Simulation summary

compound & space group & case & functional & remark & substitution energy [eV] \\
\hline
Ti3Ga2O & P4132 & Hg substituting for Ga, 1 in 8 & rev-vdW-DF2 & doubtful: it includes the strain energy of another functional's geometry & 1.11 \\